triclinic La4YSc3O12 (#2) by HSE06 (remark: doubtful: it includes the strain energy of another functional's geometry) -> energy of mixing from LaScO3 and LaYO3 in the Pnma structure 11.42 meV/atom
cubic Pa3P4 (#220), As-for-P substitution (As(P)), 1 out of 16 by r²SCAN+SOC -> density of states within about 0.4 eV of the Fermi level 1.461 states/eV per atom
Y2SeSTe (Imm2) by PBEsol -> bulk modulus 44 GPa
hexagonal ScZrSnC (#187), neutral Zr-on-Sc antisite defect (Zr(Sc)), 32-atom supercell by TM -> density of states within about 0.4 eV of the Fermi level 0.338 states/eV per atom